First-principles data

Na2BeTiS4 (I-4) was studied in r2SCAN shifted to the HSE06 gap, where its photon energy at which the direct absorption coefficient reaches 1 μm⁻¹ equals 3.39 eV, its calculated onset energy in excess of the band gap Eg equals 0.13 eV, its photon energy at which the direct absorption coefficient reaches 10 μm⁻¹ equals 3.52 eV, its optical absorption coefficient for vertical transitions at a wavelength of 589 nm equals 0.00 per μm and its ideal solar cell efficiency η (thickness L = 0.5 μm, direct absorption) equals 1.7 %.
Within r2SCAN+U+rVV10 shifted to the HSE06 gap, TlPbCrCl6 (P312) is found to have a photon energy at which the direct absorption coefficient reaches 1 μm⁻¹ of 3.16 eV, a calculated onset energy in excess of the band gap Eg of 0.10 eV, a photon energy at which the direct absorption coefficient reaches 10 μm⁻¹ of 3.62 eV, an optical absorption coefficient for vertical transitions at a wavelength of 589 nm of 0.00 per μm and an ideal solar cell efficiency η (thickness L = 0.5 μm, direct absorption) of 2.9 %.
LiTlHgF6 (P-31c) was studied in r2SCAN shifted to the HSE06 gap, where its photon energy at which the direct absorption coefficient reaches 1 μm⁻¹ equals 4.16 eV, its calculated onset energy in excess of the band gap Eg equals 0.68 eV, its photon energy at which the direct absorption coefficient reaches 10 μm⁻¹ equals 5.07 eV, its optical absorption coefficient for vertical transitions at a wavelength of 589 nm equals 0.00 per μm and its ideal solar cell efficiency η (thickness L = 0.5 μm, direct absorption) equals 0.0 %.
Lu2MnTiO6 (P21/c) was studied in r2SCAN+U shifted to the HSE06 gap, where its photon energy at which the direct absorption coefficient reaches 1 μm⁻¹ equals 3.17 eV, its calculated onset energy in excess of the band gap Eg equals 0.03 eV, its photon energy at which the direct absorption coefficient reaches 10 μm⁻¹ equals 3.45 eV, its optical absorption coefficient for vertical transitions at a wavelength of 589 nm equals 0.00 per μm and its ideal solar cell efficiency η (thickness L = 0.5 μm, direct absorption) equals 3.0 %.